Computed values

When the etch step *AlF2 + HCl(g) → *AlF2-Cl + H (on 1 O) (HCl splitting its H-Cl bond) on a-Al2O3 with F at an areal density of 7.2 × 10¹⁴ cm⁻² (Al site starting with two Al–F bonds (1.65, 1.72 Å) and two Al–O bonds (1.79, 1.82 Å), 1.11 nm² periodic cell) is calculated with rev-vdW-DF2//r2SCAN+rVV10 (remark: not checked against measurements; one patch of a glass that a learned potential made; one site of one small amorphous model; the surface is metastable, as it has a lower form), the E_act (adsorbed reactants → TS) is 0.84 eV, the ΔE_TS vs. isolated reactants is 0.21 eV and the reverse barrier height is 0.32 eV.

We ran r2SCAN+rVV10 on the reaction O-H* + MoO2Cl2 → O-MoO2Cl* + HCl at a full inhibitor layer of (dimethylamino)trimethylsilane (bound by SiMe3(NMe2) + H* → SiC3H9* + C2H7N; 3.4 per nm²), less one molecule per cell, on (OH + H)/Si(100)-(2×1) (1 OH and 1 H per dimer, all OH on the same side of the row) (slab cell with a surface area of 1.18 nm²) (remark: not checked against measurements) and found that its ΔE, separated reactants → separated products is -0.32 eV.

When the gas-phase dissociation Mo(C4H6)(CO)⁺ → Mo(CO)⁺ + 1,3-C4H6 (ligand: butadiene) is calculated with ωB97M-V//ωB97X-D3(BJ) (remark: not checked against measurements; unsure, as CCSD(T) disagrees; a ground state's spin is unsure), the energy of dissociation at 0 K is 2.42 eV.

When gaseous RhH(chd)⁺ (doublet, rearranged, cation of: (1,3-cyclohexadiene)hydridorhodium) is calculated with ωB97X-D3(BJ), the minimum Rh-H distance is 2.752 angstrom and the minimum Rh-C distance is 2.096 angstrom.

We ran LAK on r2SCAN geometries on a Zn atom (bonded to 4 O at 1.90 to 2.07 Å) in amorphous In-Zn oxide (In:Zn = 1:1) (defect-free, quenched sample 4) (remark: such values missed their lab check; a learned potential made the glass) and found that its zinc-67 quadrupolar coupling C_Q is 17.0 MHz.

When the reaction Mo(NMe2)4 → Mo(NMe2)3* + NMe2* (Mo(NMe2)4 = tetrakis(dimethylamido)molybdenum) on bare W(110) slab (slab cell with a surface area of 1.13 nm²) is calculated with RPBE//r2SCAN+rVV10 (remark: r2SCAN+rVV10 missed its lab check on barriers; a higher saddle may lie on the way; other bonds change too), the saddle-point energy relative to the isolated reactants is -0.75 eV.

We ran r2SCAN+rVV10//rev-vdW-DF2 on the surface reaction cyclo[CCCHCHCH](ads) → CHCHCHCC(ads) on PtSi(011) with Si termination (b < a < c setting) (remark: not checked against measurements; the surface itself rearranges) and found that its energy change of the surface reaction, each species adsorbed on its own is 0.80 eV.

We ran transition-state theory on r2SCAN+rVV10 on the reaction [C6H13S]* + Hf(NMe2)4 → NMe2* + [C6H13S]Hf(NMe2)3 (Hf(NMe2)4 = tetrakis(dimethylamido)hafnium) at a full inhibitor layer of hexanethiol (bound by HexSH + OH* → C6H13S* + H2O; 4.2 per nm²), less one molecule per cell, on amorphous HfO2 with 6.7×10¹⁴ OH/cm² (surface cell area 1.19 nm², p = 10 Pa) (remark: not checked against measurements; from a constrained structure, not a true saddle; in the adsorbed product the ligand only bridges to the surface; one patch of a glass that a learned potential made; the constraint may raise the top; with estimated vibrations) and found that its log k_b (base 10, backward reaction, s⁻¹) at 250 °C is 9.6.

We ran r2SCAN-D4/SMD//B3LYP-D4 on the aqueous cleavage of the In-O bond of In(OH)2(H2O)-OSi(OH)3 (a cluster model of a silicate of In) by F⁻ (3 further explicit waters, etchant at 1 mol/L, an alternative to the lowest path found, a path on which the metal first binds the new group) (remark: this method missed its lab check; the metal has fewer neighbors than in many solids, so may react far more easily than its film; the metal may hold too few waters; ωB97M-V's barriers on metals are below measured ones; forms with a further bridge, which can be much lower, were left out) and found that its free energy of activation ΔG_act (25 °C, max. rise from reactants or any prior minimum) is 22.3 kJ/mol.

We ran rev-vdW-DF2 on a single W_Si defect 1.5 Å beneath the Si-terminated IrSi(011) surface (lattice constants ordered b < a < c) (remark: this method missed its lab check on pure metals; a whole plane shifted sideways, so it may depend on the slab's size) and found that its E_sub (W replacing Si, solid W and Si as references) is 2.06 eV.

When an extra Mg atom in amorphous Al2O3 (Fermi level at mid-gap) is calculated with DD-PBE0 on r2SCAN geometries (remark: not checked against measurements; a learned potential made the glass), the stable charge state q is 2 e.

We ran r2SCAN + T-matrix and Boltzmann transport on Cl_As in cubic gallium(III) arsenide (defects of charge +2 at 1 × 10²⁰ cm⁻³, no scattering by free electrons or holes) (remark: this method missed its lab check on dopants that give free carriers; the defect's scattering is probably a little low; rough, as a distortion around the defect is nearly unstable) and found that its relative lowering of the 300 K lattice thermal conductivity is 54 % and its 1/κ_defective − 1/κ_pristine at 300 K is 28 m K/kW.